DFT results

Crystal, Symmetry, Case, Theory, Mean atomic volume [Å3/atom]
orthorhombic BaMg2SeS2, Immm, +1.5% [001] uniaxial strain, optB88-vdW, 25